| Compound | Symmetry | Functional | Remark | Mixing energy relative to Rb2NaRhBr6 and Rb2NaRhI6 in the P-3m1 structure [meV per atom] |
|---|---|---|---|---|
| Rb2NaRhI2Br4 | C2/m, no. 12 | optB88-vdW | doubtful: the cell and its end members may not have kept one structure | -5.751 |